Calculated properties

compound, symmetry, case, method, remark, result
ZnInGaO4, R3m, "As on Ga's site, ordered model, neutral, 1e20 defects/cm³", HSE06 (partly with r2SCAN force constants) + T-matrix and Boltzmann transport, "the same calculation in r2SCAN missed its lab check; the real, disordered material conducts heat much less well", average phonon-defect scattering rate at 0.5 THz due to force-constant changes only 0.072 ns⁻¹; average phonon-defect scattering rate at 1 THz due to force-constant changes only 1.6 ns⁻¹; average phonon-defect scattering rate at 1.5 THz due to force-constant changes only 17 ns⁻¹
β-Si3N4, P63/m, "Se on N's site, 2c (on the threefold axis) N site, charge -1, no free-carrier scattering, 1e20 defects/cm³", HSE06 (partly with r2SCAN force constants) + T-matrix and Boltzmann transport, the same calculation in r2SCAN missed its lab check on dopants that give free carriers; the defect's scattering is probably a little low; this method makes the pure crystal's conductivity far too high, average phonon-defect scattering rate at 2 THz due to force-constant changes only 0.64 ns⁻¹; average phonon-defect scattering rate at 3 THz due to force-constant changes only 8.6 ns⁻¹; average phonon-defect scattering rate at 4 THz due to force-constant changes only 12 ns⁻¹; average phonon-defect scattering rate at 6 THz due to force-constant changes only 150 ns⁻¹; average phonon-defect scattering rate at 8 THz due to force-constant changes only 150 ns⁻¹; average phonon-defect scattering rate at 12 THz due to force-constant changes only 140 ns⁻¹
cubic C, "Fd-3m, No. 227", "substitutional Bi atom, charge-neutral paramagnetic centers with 1 unpaired electron, N_def = 1×10^20 cm^-3", PBEsol (partly with r2SCAN force constants) + T-matrix and Boltzmann transport, "the same calculation in r2SCAN missed its lab check; leaves out scattering by the defect's spin or reorientation; from a small supercell, whose images affect the defect strongly", average phonon-defect scattering rate at 4 THz due to force-constant changes only 1.5 ns⁻¹; average phonon-defect scattering rate at 6 THz due to force-constant changes only 12 ns⁻¹; average phonon-defect scattering rate at 8 THz due to force-constant changes only 90 ns⁻¹; average phonon-defect scattering rate at 12 THz due to force-constant changes only 260 ns⁻¹; average phonon-defect scattering rate at 16 THz due to force-constant changes only 140 ns⁻¹; average phonon-defect scattering rate at 24 THz due to force-constant changes only 110 ns⁻¹
wurtzite GaN, "P6_3mc, No. 186", "Ta at an interstitial site, defect charge +3, concentration 1e20 cm⁻³, carrier-phonon scattering not included", r2SCAN + T-matrix and Boltzmann transport, this method missed its lab check on dopants that give free carriers; the defect's scattering is probably a little low, average phonon-defect scattering rate at 1 THz due to force-constant changes only 1.4 ns⁻¹; average phonon-defect scattering rate at 1.5 THz due to force-constant changes only 12 ns⁻¹; average phonon-defect scattering rate at 2 THz due to force-constant changes only 110 ns⁻¹; average phonon-defect scattering rate at 3 THz due to force-constant changes only 120 ns⁻¹; average phonon-defect scattering rate at 4 THz due to force-constant changes only 150 ns⁻¹; average phonon-defect scattering rate at 6 THz due to force-constant changes only 150 ns⁻¹